DFT results

crystal & space group & system & theory & remark & result \\
\hline
ordered AlSb$_{0.125}$As$_{0.875}$ & F$\bar{4}$3m & tantalum at the aluminum position, ordered alloy, 16e site, 4 As neighbours at a mean 2.48 Å & DD-RSH-CAM & spin-orbit coupling matters here, and is left out; less sure for a partly filled d or f shell; a charge may not be stable & double donor level (2+/1+) above E$_{v}$ 0.18 eV; double donor level (2+/1+) below E$_{c}$ 1.61 eV \\
clean InP(110) & - & N atom (bonded to P and 3 In of the surface) of reacted NF3 (split into N (on In and P), 2 × F (on P) and F (on In)), 0.68 nm⁻² coverage & r2SCAN ΔSCF on r2SCAN+rVV10 geometries & not checked against measurements; other products may be lower & N 1s BE shift from N with 3 bonded F neighbors in NF$_{3}$ vapor -12.14 eV; N 1s initial-state shift vs. N bound to 3 F in NF$_{3}$(g) -7.47 eV; final-state effect on the N 1s core-electron binding energy shift from N bonded to 3 F in gaseous NF$_{3}$ -4.67 eV \\
the gas-phase ion-pair formation e⁻ + NbCl5(NMe3) → NbCl5⁻ + NMe3⁺ + e⁻ & - & - & ωB97M-V//ωB97X-D3(BJ) & not checked against measurements & minimum energy thermochemically required for the reaction at 0 K 5.28 eV \\
AlAs (F-43m) with 6.25% of the Al atoms replaced by C (1.4×10²¹ cm⁻³) & - & periodically repeated neutral dopants, lattice constants fixed at the undoped r2SCAN values, no SOC & DFT (r2SCAN) & not checked against measurements & calculated dopant-induced band-gap change ΔE$_{g}$ between host-derived band edges -0.073 eV \\
α-quartz germanium dioxide & - & aluminum at the germanium position next to phosphorus at the germanium position, charge +1, spin 1/2, about C1 symmetry, nucleus: Al with 4 O at 1.69 to 1.85 Å, part of the defect, 1.85 Å from the atom with the most spin & hybrid DFT (HSE06) & HSE06, which gave the structure, may spread the hole too far; the isotropic part lacks core polarization & ²⁷Al Fermi contact coupling A$_{iso}$ -27.0 MHz; b(²⁷Al) = (A$_{∥}$ − A$_{iso}$)/2 0.97 MHz \\
H$_{2}$O* → OH* + H* on Mo(321) precovered with 10.8 F/nm² & - & periodic surface cell of 1.11 square nanometres & rev-vdW-DF2 & this method missed its lab check on clean surfaces' barriers; the barrier may be too high, as the path starts above the reactants' lowest state; the layer rearranges into a higher form than its reference, and a lower one may exist; it binds differently on the clean surface & ΔE$_{a}$,app (covered − clean), with gas-phase reference states 0.80 eV \\
polar orthorhombic (Pca21) ZrO2 with Mg on 6.25% of the cation sites and Mo on 6.25% of the cation sites & - & stress-free, one quasi-random Zr28Mg2Mo2O64 cell, single domain, axis 1 the long one and 3 along the polarization as counted from fluorite & r2SCAN+rVV10 & not checked against measurements & stiffness coefficient C11 310 GPa; stiffness coefficient C22 357 GPa; stiffness coefficient C33 354 GPa; stiffness coefficient C23 113 GPa; stiffness coefficient C13 84 GPa; stiffness coefficient C12 115 GPa \\
NH$_{3}$ on MeCp-covered Rh(211) (MeCp coverage 1.7 nm⁻²) & - & periodic surface cell of 1.78 square nanometres & RPBE//rev-vdW-DF2 & the same calculation in rev-vdW-DF2 missed its lab check on clean surfaces; the layer has a lower arrangement that the search missed; the clean surface's cell may differ in width & ΔE$_{ads}$ relative to the clean surface (positive = weaker adsorption) 0.16 eV \\
RuTi & Pm-3m & Cd migration by the vacancy mechanism, on Ru's site, paired with a vacancy of Ru & DFT (r2SCAN) & not checked against measurements; an upper bound; activation energies built on it missed their lab check & barrier to long-range 3D migration 4.14 eV; E$_{saddle}$,max (solute hops) − E$_{min}$ (solute–vacancy pair) 1.75 eV \\
Al(CH$_{3}$)$_{2}$Cl* dissociation to Al(CH$_{3}$)Cl* and CH$_{3}$* on Al–Co-terminated CoAl(110) with an adlayer of 14.3 Al atoms nm⁻² & - & periodic surface cell of 0.91 square nanometres & RPBE//rev-vdW-DF2 & the clean surface's value is doubtful & ΔE$_{a}$,app (covered − clean), with gas-phase reference states -0.71 eV \\
O vacancy near the interface of amorphous Al$_{2}$O$_{3}$ on single-layer MoS$_{2}$ & - & 1.5 Å into the amorphous Al2O3 from interface 1, total charge +2, reaction: H in the O vacancy + H on a nearby anion → the vacancy + H2 & HISS & one path at one site in one model; may include a change elsewhere in the stack; not checked against measurements & E$_{a}$ (forward) 1.61 eV \\
SiO$_{2}$(101) (α-cristobalite, 4.9 single silanols/nm²) & - & band of the bend of OH bonded to Hf and Si (mixed with the Si-O stretch of OH bonded to Si; bend of OH bonded to Si; 2 modes per cell) at the reacting site before the step Hf-O-H* + SiH3(NiPr2) → Hf-O-SiH3* + HNiPr2 (earlier: HfCl4 binds at O-H and loses Cl as HCl, then H2O replaces the grafted group's Cl with OH, releasing HCl (three times)), slab model with a cell area of 1.6 nm² & r2SCAN+rVV10 & - & weight of the assigned motion in the band 36 % \\